{"formula": "Ga₄HgSb₄Se", "sg": "R3m", "xc": "HSE06", "calculated Eg (direct) [eV]": 0.55, "calculated Eg^SOC [eV]": 0.32, "calculated spin-orbit-corrected direct band-gap energy [eV]": 0.32}
{"formula": "InCu₂Sc", "sg": "P6₃/mmc", "xc": "r2SCAN", "imaginary part of the interband dielectric function at 3 eV": 14, "imaginary part of the interband dielectric function at 5 eV": 8.1}